| compound | system | method | remark | ⟨Pb–X⟩ bond length [Å] | effective coordination number of Pb | ⟨Hf–X⟩ bond length [Å] | effective coordination number of Hf |
|---|---|---|---|---|---|---|---|
| ilmenite-structured PbHfO3 | stress-free, space group R-3 | r²SCAN+rVV10 | not checked against measurements; the ilmenite-type cell's phonons weren't tested | 2.291 | 3 | 2.083 | 6 |